{"formula": "tantalum digermanide (TaGe2)", "sg": "Pnma", "case": "+1% axial strain in the [100] direction", "xc": "HSE06", "computed band gap [eV]": 0.00, "observed": "unstrained TaGe2 (C40, P6222): band gap = 0 eV (a metal, no gap)"}
{"formula": "defect chalcopyrite CdAl2Te4", "sg": "I-4", "xc": "HSE06@PBE", "computed band gap [eV]": 2.39}
{"formula": "HfNb4CN4", "sg": "R3m", "xc": "PBEsol+DMFT", "computed band gap [eV]": 0.00}
{"formula": "Zn2CrAl3O8", "sg": "R-3m", "xc": "PBEsol", "computed band gap [eV]": 2.03}
{"formula": "Hg2Cd4S3Se3", "sg": "P3m1", "case": "(0001)-plane biaxial strain: -0.8%", "xc": "B3LYP", "computed band gap [eV]": 1.25}
{"formula": "Sr2Pb2Mg2P2BiSb", "sg": "Cm", "case": "on the lattice of Sr2Ca2Mg2P2BiSb", "xc": "vdW-DF3-opt1", "computed band gap [eV]": 0.40}
{"formula": "La3Ag3Bi4", "sg": "I-43d", "xc": "PBEsol0", "computed band gap [eV]": 1.37}
{"formula": "indium(III) fluoride (InF3)", "sg": "R-3c", "case": "(0001)-plane biaxial strain: -3%", "xc": "GW (G0W0 from PBE)", "computed band gap [eV]": 7.37, "observed": "unstrained InF3 (R-3c): band gap = 8.2 eV"}